Simulation summary

Task: estimate the MACE-MPA-0 (machine-learned potential) result for Fe4Cu3Pt2 (Imm2).
Answer: cell volume per atom 13 Å³/atom

Q: What does DFT (r2SCAN) give for Pb3Y2MoO9 (P-3m1)?
A: The cell volume per atom is 15 Å³/atom.

Task: estimate the rigid-ion Morse (force field) result for CaZn2O3 (Immm).
Answer: cell volume per atom 11 Å³/atom

Q: What does DFT (r2SCAN) give for AgAu5In4Sb4 (P-1) (+0.5% biaxial strain in the (100) plane)?
A: The cell volume per atom is 24 Å³/atom.